Compound	System	Theory	Remark	E_bind vs. free atom (> 0 if bound) [eV]
single Co adatom on α-cristobalite SiO2(101) with 4.9 single silanols per nm²	unreacted adsorbed state	r2SCAN+rVV10	this method missed its lab check	0.84